Simulation summary

barium tetraborate (space group No. 31), gap: G0W0 by r²SCAN with the gap of G₀W₀@r²SCAN, with independent particles → largest principal refractive index in the long-wavelength limit 1.69, single-oscillator energy E0 17.0 eV
Al₄SiTe₄ (space group No. 82) by HSEsol → calculated smallest direct gap 2.44 eV, calculated band gap with SOC 1.87 eV, ρ_calc 4.17 g/cm^3, signed distance to the hull of all other phases (positive above) -13 meV/atom
AsGe₂Si₅ (space group No. 164), temperature: 300 by r²SCAN+D4 → c-axis κ_lat at 300 K from first-principles Boltzmann transport (r²SCAN) 2.57 W/m·K
Al₃O₆Pt₇ (space group No. 164), (011̄1) surface by DFT-r2SCAN → E_surf 1.65 J m-2